First-principles data

crystal & case & method & remark & result \\
\hline
bare (0001)-oriented Ru & band of the symmetric C-H stretch of CH3 bonded to N (4 modes per cell) at the reacting site after the step Ti(NMe2)4 → Ti(NMe2)3* + NMe2*, 1.0 nm² per periodic cell & GGA-PBEsol & the product may have lower forms & average bond length for the stretching mode 1.115 Å \\
amorphous In-Ga-O with In:Ga = 3:1 & In atom (bonded to 6 O; 3.75 Å from the defect) at an O vacancy holding one H (charge +1; as H on metal; the missing O was bonded to 4 In; nearest metals In at 2.0 Å, In at 2.2 Å, In at 2.4 Å, In at 2.6 Å and In at 3.3 Å) & LAK on r2SCAN geometries & such values missed their lab check, which had only other elements; a learned potential made the glass & ¹¹⁵In quadrupolar coupling constant C_Q 178 MHz \\